* gas-phase dissociative electron attachment e⁻ + InH(NEtMe) → InH + NEtMe⁻: PBE0-D3(BJ)//ωB97X-D3(BJ) (remark: not checked against measurements) 0 K thermochemical threshold energy 0.56 eV